PET-OMAD, anharmonic (SCPH), on a structure that the potential relaxed and DFT didn't run on Cs2WO4 [Pnma], temperature: 600 finished: lowest static phonon frequency in the supercell at 600 K (SCPH, machine-learned potential) = 9 cm^-1, static frequency of the softest cell-doubling mode at 600 K (SCPH, machine-learned potential) = 9 cm^-1, static-limit frequency of the softest q = 0 optical phonon at 600 K from SCPH with a machine-learned force field = 14 cm^-1, anharmonicity measure σ including zero-point motion at 600 K from SCPH with a machine-learned potential = 0.40, equilibrium volume at 600 K (SCPH, MLIP) = 24.35 Å³/atom, vibrational free energy F_vib at T = 600 K (SCPH, ML potential) = -153.1 meV per atom